Simulation summary

| formula | theory | remark | standard deviation of the per-H reaction energy for H uptake by the vacancy from H2 gas across sites, charge state 0 when empty, +1 when filled, EF at the conduction band minimum [eV] | standard deviation of the per-H reaction energy for H uptake by the vacancy from H2 gas across sites, charge state +2 when empty, +1 when filled, EF at the conduction band minimum [eV] |
|---|---|---|---|---|
| an O vacancy holding one H in amorphous InGaZnO4 of low density (4.75 g/cm³) | HSE06 (relaxed in HSE06) | a learned potential made the glass; not checked against measurements | 0.47 | 0.44 |